{"formula": "InGaZnO4 in a low-density amorphous state at 5.24 g/cm³", "case": "O atom (bonded to 1 Ga and 3 Zn; 3.69 Å from the defect) at interstitial H (charge -1; as H on metal; nearest metals Ga at 1.5 Å, Ga at 2.8 Å, Zn at 3.0 Å, Ga at 3.1 Å and Zn at 3.7 Å)", "xc": "DFT-r2SCAN", "remark": "not checked against measurements; a learned potential made the glass; usually not the lowest form at this charge; without the cell's charged background, about 0.2 eV higher per unit of positive charge; with the core hole its sign may differ", "O 1s BE shift (initial state only) vs. mean O BE of the defect-free film [eV]": -0.03, "initial-state O 1s core-level binding energy shift relative to the same atom in the defect-free structure [eV]": 0.11}